Calculated properties

According to r2SCAN+rVV10, monoclinic TmNi3As2 (thulium nickel arsenide) (C2/m) has a formation energy of -0.78 eV per atom.
According to DFT-r2SCAN, the (101) surface of tetragonal Ba-Mg compound BaMg11 (I41/amd) has a surface energy of 0.77 J/m².
At the DFT-PBEsol level, rhombohedral Sc5N4 (scandium nitride) (R-3m) shows a formation energy of -1.87 eV per atom.
According to DFT-r2SCAN, rhombohedral Mg2MnWO6 (magnesium manganese tungsten oxide) (R3) has a largest atomic moment of 3.99 μB, a magnetisation of 0.00 T and a lead of parallel spins over the best other order of -13 meV per magnetic atom.